DFT results

crystal & space group & case & theory & result \\
\hline
orthorhombic Al$_4$CuPt(110) surface & Cmme & 4.4 Å thick film & PBEsol & mean nearest-neighbour distance 2.524 angstrom; slab thickness between the outermost nuclei 2.704 angstrom; shortest interatomic distance 2.488 angstrom \\
NiZr & - & slab cut parallel to the (010) plane, about 10 Å thick, with hafnium in place of the outermost zirconium & PBE & mean nearest-neighbour distance 2.638 angstrom; thickness d from the bottommost to the topmost atom 7.532 angstrom; distance from a substituent to the closest unsubstituted atom of the slab 2.655 angstrom \\